Simulation summary

Compound & Space group & System & experiment & Functional & Remark & Result \\
\hline
CoPt3Al4 & Im-3m & - & - & PET-OMat-S (machine-learned potential) & - & bulk elastic modulus 175 GPa \\
In5P2AsSb2 & Imm2 & - & - & GGA-PBEsol & - & average volume per atom 29.3 Å^3/atom \\
Cd2MnNbO6 & C2 & - & - & PBEsol+DMFT & not the ground state & computed bandgap 2.20 eV \\
BaV2F12 & P1 & ultrathin sheet, 2-layer-thick film & - & SG4 & - & ionization potential (IP) 9.75 eV \\
Pt4Ag & C2/m & (110) face, 7.8 Å slab & - & r²SCAN & - & surface energy γ 1.87 J/m² \\
GaAl2As3 & Cmc2_1 & - & - & MACE-MPA-0 (machine-learned potential) & without LO-TO splitting & highest-frequency Γ mode without LO–TO splitting 329 cm^-1 \\
Hf2ZrIrN & Cmcm & (110) face, 9.3 Å slab & - & r²SCAN & - & nearest-neighbor distance averaged over all atoms 2.287 Å; film thickness (nucleus to nucleus) 8.281 Å; shortest interatomic distance 2.074 Å \\
CaCO3 (calcium carbonate) & P-1 & - & CaCO3 (calcite, R-3c): formation enthalpy = -1206.9 kJ/mol & mBEEF & doubtful: it includes the strain energy of another functional's geometry & E_f -2.53 eV/atom \\
RuIr & P-3m1 & (10-10) face, 4.7 Å slab & - & WC & - & work function Φ 5.29 eV \\
Ti3Nb3Ge4 & C2 & Ga substituting for Ge (site 2 of 3), 1 in 12 & - & GGA-PBEsol & - & energy of substitution 0.37 eV \\
Sc3RhNi2 & P4/mmm & (110) surface, 4.4 Å film & - & r²SCAN & - & computed bandgap 0.00 eV \\
ZrIrGa5 & P4/mmm & neutral Ir-site vacancy, 28 atoms/cell & - & GGA-PBEsol & - & electronic density of states near the Fermi level (within about 0.4 eV) 0.368 states/eV per atom \\
RhCoZnAl & F-43m & neutral Zn-on-Co antisite defect, 32 atoms/cell & - & HSE & - & electronic density of states near the Fermi level (within about 0.4 eV) 0.236 states/eV per atom \\
RuCu & - & (11-20) film, about 8 Å thick, with Mn for the outermost Ru & - & r²SCAN & doubtful & magnetic moment per atom 0.46 μB/atom \\
Bi2Se2Te & - & Se-site S (3-fold site) in a sheet, doped with 25% sulfur & - & GGA-PBEsol & doubtful & conduction band minimum below the vacuum level 4.50 eV \\
Pt2AuGa2 & P4/mbm & - & - & r²SCAN & - & E_f -0.50 eV/atom \\